Calculated properties

The etch step (*Si)Si(OH)3 + HF(g) → *SiH + SiF(OH)3(g) (HF breaking the last Si-Si back bond; once the site has reacted with 2 H2O) on Si(100)(2×1)-H, one H atop each dimer atom (in-plane supercell area: 1.18 nm2) was studied in ωB97M-V//r²SCAN+rVV10 (remark: r2SCAN+rVV10 missed its lab check on barriers), where its activation barrier (from the adsorbed state) equals 1.63 eV, its transition-state energy (relative to the separated reactants) equals 1.19 eV and its reverse barrier (from the adsorbed products) equals 3.19 eV.
Within r²SCAN+rVV10, the reaction GeH3* + H* → GeH2* + H2(g) (elimination from an adsorbed fragment; the group's H leaves with the other site's H) at neighbouring atoms of two dimers in one row (Ge-GeH3 and Ge-H) on otherwise H-covered Si(001) with a (2×1) reconstruction (2.36 nm² simulation cell) (remark: not checked against measurements) is found to have an activation barrier of 2.17 eV and a reverse barrier (from an intermediate) of 1.33 eV.